V₆Mo₅Co (Immm) | r2SCAN meta-GGA | total magnetic moment per atom 0.0 Bohr magnetons per atom
BaSr2VF8 (P2/m) | r2SCAN+U | total magnetic moment per atom 0.0 Bohr magnetons per atom
ScMn6In6 (Immm) | r2SCAN meta-GGA | total magnetic moment per atom 0.0 Bohr magnetons per atom
SrCoNiSi₂ (I4̄m2) | r2SCAN meta-GGA | total magnetic moment per atom 0.0 Bohr magnetons per atom
KNa₂FeO₃ (Pnma) | r2SCAN+U | total magnetic moment per atom 0.0 Bohr magnetons per atom
Cr4Rh7Pt (P-1) | r2SCAN meta-GGA | total magnetic moment per atom 0.0 Bohr magnetons per atom
Li₂Mn₃GaO₈ (C2/m) | r2SCAN+U | total magnetic moment per atom 0.0 Bohr magnetons per atom
FeInF₆ (R3̄) | r2SCAN+U | total magnetic moment per atom 0.0 Bohr magnetons per atom